## Cu2NiTeO6 (I212121)
r2SCAN+U shifted to the HSE06 gap results
long-wavelength refractive index: 2.12
ion-clamped dielectric constant: 4.48
optical constant n at 589 nm: 2.21
Δn(λ → ∞): 0.027
birefringence (λ = 589 nm): 0.033
Abbe number Vd: 13